First-principles data

| compound | case | theory | remark | result |
|---|---|---|---|---|
| tetragonal Ga$_2$AsP(100) [zincblende (110)]/cubic Ca$_3$SnO(110) | - | r2SCAN+rVV10 with HSE06 band edges | - | valence offset (film less substrate) -0.89 eV; conduction offset (film less substrate) 0.63 eV |
| NiZn/4H-SiC(0001) contact | - | r2SCAN with HSE06 band edges | this method failed its lab check | electron barrier 1.34 eV; hole barrier 1.79 eV |
| LaSc$_{0.75}$In$_{0.25}$O$_3$/LaScO$_3$ heterostructure on GdScO$_3$(001) | - | a dielectric-dependent hybrid+SOC | - | hole barrier from the first layer into the second 0.060 eV; calculated first layer's gap 6.468 eV; calculated second layer's gap 6.209 eV |
| hexagonal Tm(0001)/hexagonal K$_3$Bi(0001) Schottky contact | - | r2SCAN+rVV10 with HSE06 band edges | this method failed a lab check: a barrier's change between two metals on one substrate; 4f levels left out | electron barrier -0.62 eV; hole barrier 0.79 eV |
| F as an interstitial at the interface of TiC(111) on 4H-SiC(0001) | 0.76×10¹⁴ per cm² | r2SCAN | an idealized interface; this method failed its lab check on Si and Ge | shift of the electron barrier (doped less clean) -0.02 eV |
| Pnma IrSi(010) on Fm-3m CoSi2(111) | - | r2SCAN+rVV10 | - | work of separation 3.13 J/m²; shortest distance across 2.25 Å; contact potential -0.16 eV |
| a-Y$_{0.7}$Ga$_{0.3}$O$_{1.5}$ gate dielectric on InAs | - | r2SCAN | a learned potential made the glass; this method failed its lab check | insulator density 4.921 g/cm³; insulator's optical permittivity 3.630 |
| GaP$_{0.0625}$Sb$_{0.9375}$/AlP$_{0.125}$Sb$_{0.875}$ heterostructure on InP(001) | - | HSE06+SOC | - | electron barrier from the first layer into the second -0.064 eV; hole barrier from the first layer into the second 0.513 eV; calculated first layer's gap 0.714 eV; calculated second layer's gap 1.163 eV |
| monoclinic HfO$_2$(10$\bar{1}$)/trigonal CaMg$_2$As$_2$(10$\bar{1}$1) | - | r2SCAN+rVV10 with HSE06 band edges | - | valence offset (film less substrate) -3.11 eV; conduction offset (film less substrate) 0.71 eV |
| crystalline W3ZrC4 on amorphous Al2O3 with 4.5 O/nm² between them | - | r2SCAN | a learned potential made the glass; this method failed its lab check | effective work function 4.375 eV |
| crystalline CuRu on amorphous Al2O3 with 7 O/nm² between them | - | r2SCAN with HSE06 band edges | a learned potential made the glass; doubtful | hole barrier 2.171 eV |
| ZrS2 on Mo0.75W0.25Te2 | - | HSE06 with r2SCAN's spin-orbit shift | unreliable, as it has next to no gap | calculated lower sheet's gap 1.328 eV; calculated upper sheet's gap 1.981 eV |
| Ca3Fe on amorphous HfO2 | - | r2SCAN | a learned potential made the glass | work function of the parted electrode 2.806 eV |
| film of tetragonal CuGaSe$_2$(110) on cubic CuCl(110) | - | r2SCAN+rVV10 | - | work of separation 0.62 J/m²; shortest distance across 2.28 Å; interface dipole 0.21 eV |
| film of trigonal Cs$_2$PtC$_2$(10$\bar{1}$0) on orthorhombic ZrO$_2$(210) | - | r2SCAN+rVV10 | - | work of separation 0.87 J/m²; shortest distance across 2.80 Å; interface dipole -2.89 eV |
| film of cubic SmRh(100) on orthorhombic GaO$_2$H(100) | - | r2SCAN+rVV10 | this method failed a lab check: work of separation | work of separation 1.87 J/m² |